NbPO5 (P4/nmm), +4.5% shear strain between [001] and [100] by PBEsol => directional harmonic mean hole mass ⟨1/m$_{h}$*⟩⁻¹ 2.156 m_0